{"compound": "SnGeSi2", "space_group": "I-42d", "method": "Boltzmann equation in the hybrid HSE06", "HSE06 BTE fraction of phonon thermal conductivity arising from intermode tunneling at 300 K [%]": 0.35, "κ_L,max/κ_L,min at 300 K (HSE06, BTE)": 1.12, "lattice thermal conductivity along the least conductive direction at 300 K (BTE, HSE06) [W/(m·K)]": 52.78, "average phonon linewidth-to-frequency ratio at 300 K from the Boltzmann transport equation with HSE06 [%]": 0.18, "Tr(κ_ph)/3 at 300 K at the HSE06 level [W/(m·K)]": 57.0}
{"compound": "Fe2AlB2", "space_group": "Cmmm", "method": "PBEsol", "mean spin polarisation of the phonon-limited current [%]": 81, "maximum spin polarization of the phonon-limited current over all directions [%]": 84, "absolute value of the average spin polarisation of the phonon-limited current [%]": 81, "smallest principal value of the phonon-limited resistivity tensor at 300 K [micro-ohm cm]": 26.50}